| Crystal | Symmetry | System | Theory | Remark | Result |
|---|---|---|---|---|---|
| HfSn2Te6 | P-3m1 | ε_biax = +2% in the (0001) plane, all other strains zero | r2SCAN+D3(BJ) | - | electronic DOS in a window of about ±0.2 eV centered on the Fermi energy 0.256 states/eV per atom; strain energy 7.378 meV atom⁻¹; mean in-plane stress σ∥ (positive = tensile) 1.765 GPa |
| WAs2 | C2/m | under biaxial strain of +1.2% in the (010) plane | r2SCAN+SOC | - | electronic DOS in a window of about ±0.2 eV centered on the Fermi energy 0.350 states/eV per atom |
| TiPdNiAl | F-43m | - | AM05 | - | electronic DOS in a window of about ±0.2 eV centered on the Fermi energy 0.859 states/eV per atom; ⟨vF⟩ 2.887 10⁵ m/s |
| Ti3C2 | P-3m1 | - | DFT-HSE06 | - | electronic DOS in a window of about ±0.2 eV centered on the Fermi energy 0.499 states/eV per atom |
| NbW | Cmmm | - | DFT-r2SCAN | - | electronic DOS in a window of about ±0.2 eV centered on the Fermi energy 0.661 states/eV per atom; ⟨vF⟩ 7.155 10⁵ m/s; intraband plasma frequency ωp (isotropic average) 8.057 eV; directionally averaged resistivity–mean free path product 6.802 10⁻¹⁶ Ω m² |
| HfNi2P2 | I4/mmm | - | DFT-r2SCAN | - | electronic DOS in a window of about ±0.2 eV centered on the Fermi energy 0.305 states/eV per atom |
| Ti4Fe | I4/m | under 12 GPa | DFT-PBEsol | - | electronic DOS in a window of about ±0.2 eV centered on the Fermi energy 1.182 states/eV per atom |
| La2Cu2GeSn | P3m1 | same cell size and shape as Y2Cu2GeSn | DFT (LDA) | - | electronic DOS in a window of about ±0.2 eV centered on the Fermi energy 0.165 states/eV per atom |
| Ca2Pd3Si | R-3m | ε_biax = +2% in the (11-20) plane, all other strains zero | DFT-PBEsol | - | electronic DOS in a window of about ±0.2 eV centered on the Fermi energy 0.329 states/eV per atom; strain energy 10.93 meV atom⁻¹; mean in-plane stress σ∥ (positive = tensile) 4.668 GPa |
| HfRu3N4 | Pm-3m | - | DFT-HSE06 | - | electronic DOS in a window of about ±0.2 eV centered on the Fermi energy 0.319 states/eV per atom; DOS spin polarization near EF -63.78 %; max. atomic spin moment ms 0.728 Bohr magnetons |
| Ru6ZnSi | P4/mmm | same cell size and shape as Fe6ZnSi | rMS-RPBEl | - | electronic DOS in a window of about ±0.2 eV centered on the Fermi energy 0.898 states/eV per atom |
| NbMoPd | P4/nmm | under biaxial strain of -1% in the (001) plane | DFT-PBEsol | - | electronic DOS in a window of about ±0.2 eV centered on the Fermi energy 0.664 states/eV per atom; strain energy 3.076 meV atom⁻¹; mean in-plane stress σ∥ (positive = tensile) -3.308 GPa |
| Nb3Al5 | Cmmm | - | DFT-HSE06 | - | electronic DOS in a window of about ±0.2 eV centered on the Fermi energy 0.345 states/eV per atom |
| InTlS2 | I4/mcm | - | SCAN+rVV10 | - | electronic DOS in a window of about ±0.2 eV centered on the Fermi energy 0.167 states/eV per atom |
| Ta3Ru | P4/mmm | - | rev-vdW-DF2 | - | electronic DOS in a window of about ±0.2 eV centered on the Fermi energy 0.440 states/eV per atom; ⟨vF⟩ 5.555 10⁵ m/s |
| Al2Cu | C2/c | - | DFT-PBEsol | - | electronic DOS in a window of about ±0.2 eV centered on the Fermi energy 0.336 states/eV per atom; intraband plasma frequency ωp (isotropic average) 9.238 eV; directionally averaged resistivity–mean free path product 6.922 10⁻¹⁶ Ω m² |
| Co2GaGe | Fm-3m | +4.5% biaxial strain in the (001) plane | rev-vdW-DF2 | - | electronic DOS in a window of about ±0.2 eV centered on the Fermi energy 0.686 states/eV per atom; ⟨vF⟩ 2.834 10⁵ m/s; DOS spin polarization near EF -8.62 %; max. atomic spin moment ms 0.552 Bohr magnetons; strain energy 32.52 meV atom⁻¹; mean in-plane stress σ∥ (positive = tensile) 8.756 GPa |
| Ti4CSb2N | P-3m1 | - | DFT-PBEsol | - | electronic DOS in a window of about ±0.2 eV centered on the Fermi energy 0.587 states/eV per atom |
| Pb2IrBiO6 | R-3 | - | HSEsol | - | electronic DOS in a window of about ±0.2 eV centered on the Fermi energy 0.351 states/eV per atom |
| PtAgCu | I4mm | - | r2SCAN+SOC | - | electronic DOS in a window of about ±0.2 eV centered on the Fermi energy 0.420 states/eV per atom |
| RbPtH2 | Cmcm | - | DFT-HSE06 | doubtful: the k-mesh, or the interpolation on it, may be too coarse | electronic DOS in a window of about ±0.2 eV centered on the Fermi energy 0.145 states/eV per atom |
| WMoAl2 | Cmmm | - | MS2 | - | electronic DOS in a window of about ±0.2 eV centered on the Fermi energy 0.572 states/eV per atom; ⟨vF⟩ 6.902 10⁵ m/s |
| Ta5NbC4 | P4/m | under 6 GPa | LDA+SOC | - | electronic DOS in a window of about ±0.2 eV centered on the Fermi energy 0.407 states/eV per atom |
| TiNb2Si2C5 | R3m | - | HISS | - | electronic DOS in a window of about ±0.2 eV centered on the Fermi energy 0.262 states/eV per atom |
| ZrCoZn | Cmcm | +1.6% uniaxial strain along [001] | OFR2 | - | electronic DOS in a window of about ±0.2 eV centered on the Fermi energy 0.579 states/eV per atom; strain energy 1.852 meV atom⁻¹; uniaxial stress (tension positive) 2.482 GPa |
| BaAuPb3 | I4mm | same cell size and shape as BaAuIn3 | DFT-r2SCAN | - | electronic DOS in a window of about ±0.2 eV centered on the Fermi energy 0.393 states/eV per atom |
| NbIrTiAl | F-43m | - | MN15-L | not the ground state | electronic DOS in a window of about ±0.2 eV centered on the Fermi energy 0.197 states/eV per atom; ⟨vF⟩ 3.004 10⁵ m/s; DOS spin polarization near EF 89.57 %; max. atomic spin moment ms 1.547 Bohr magnetons |
| ErCoZn | Imma | - | r2SCAN+SOC | - | electronic DOS in a window of about ±0.2 eV centered on the Fermi energy 0.797 states/eV per atom; max. atomic spin moment ms 2.710 Bohr magnetons; magnitude of the largest atomic orbital magnetic moment 0.970 Bohr magnetons |
| Ta3Nb3Ir2 | R32 | - | DFT-PBEsol | - | electronic DOS in a window of about ±0.2 eV centered on the Fermi energy 0.567 states/eV per atom; polycrystalline shear modulus in the Voigt-Reuss-Hill approximation 120.3 GPa; VRH Young's modulus 311.1 GPa; elastic stiffness constant C11 402.0 GPa; elastic stiffness constant C12 160.2 GPa; elastic stiffness constant C13 189.2 GPa |
| CaLa2Au | R-3m | - | BLYP | - | electronic DOS in a window of about ±0.2 eV centered on the Fermi energy 1.321 states/eV per atom; ⟨vF⟩ 2.224 10⁵ m/s |
| B2 MgTl | - | - | LDA (VWN) | - | electronic DOS in a window of about ±0.2 eV centered on the Fermi energy 0.389 states/eV per atom; ⟨vF⟩ 12.89 10⁵ m/s |
| In3P2As | P-3m1 | -1% strain applied along the [0001] axis | DFT-HSE06 | - | electronic DOS in a window of about ±0.2 eV centered on the Fermi energy 0.385 states/eV per atom |